Calculated properties

PBEsol gives the (110) face of B2 VMn (4.1 Å thick) (remark: doubtful: it includes the strain energy of another functional's geometry) a surface energy of 3.2 J/m2.
PBEsol predicts that the (010) face of Ti₂Nb₃CN₄ [Immm, #71] (6.5 Å thick) has a surface energy of 1.6 J/m2.
MACE-MPA-0 (machine-learned potential) gives the (101̄0) face of PdNi [R3̄m, #166] (5.4 Å thick) a surface energy of 1.7 J/m2.
PBE gives the (001) surface of GeSiO4 [P21/c] (7.0 Å film) (remark: doubtful: it includes the strain energy of another functional's geometry) a surface energy of 1.4 J/m2.
MACE-MPA-0+D3(BJ) (machine-learned potential) predicts that the (101̄0) face of AlN (13.5 Å thick) has a surface energy of 2.5 J/m2.
MACE-MPA-0 (machine-learned potential) predicts that the (010) face of ZrGeO₄ [Cmmm, #65] (10.0 Å thick) has a surface energy of 1.0 J/m2.
PBEsol gives the (101̄0) face of SiC [P6₃/mmc, #194] (12.4 Å thick) a surface energy of 3.3 J/m2. In the lab, SiC (phase not stated) shows a mean surface energy of 2.8 J/m² (ceramic).
PBEsol gives the (001) face of NiWO₄ [P2/c, #13] (7.4 Å thick) a surface energy of 1.4 J/m2.
PET-OMat-S (machine-learned potential) predicts that the (001) surface of TaAl12 [Im-3] (3.8 Å film) has a surface energy of 1.1 J/m2.
r²SCAN predicts that the (001) face of RuS₂ [Pnnm, #58] (19.8 Å thick) has a surface energy of 1.6 J/m2.
PET-OMat-S (machine-learned potential) predicts that the (0001) face of hcp Co [P6₃/mmc, #194] (7.9 Å thick) has a surface energy of 2.1 J/m2. As measured, Co (β (HCP), P63/mmc) has a mean surface energy of 2.1 J/m².
PBEsol predicts that the (010) face of orthorhombic ZrRuP (5.8 Å thick) has a surface energy of 2.6 J/m2.
PBEsol gives the (112̄0) face of InGaMgO₄ [R3m, #160] (8.4 Å thick) a surface energy of 1.2 J/m2.
r²SCAN gives the (112̄0) face of ScCu₂GaO₄ [P3̄m1, #164] (7.7 Å thick) a surface energy of 1.1 J/m2.
MACE-MPA-0 (machine-learned potential) gives the (001) face of PdTe₂ [Pa3̄, #205] (10.2 Å thick) a surface energy of 0.2 J/m2.
LDA predicts that the (110) face of CrCoCu [Imm2, #44] (10.1 Å thick) (remark: doubtful: it includes the strain energy of another functional's geometry) has a surface energy of 2.7 J/m2.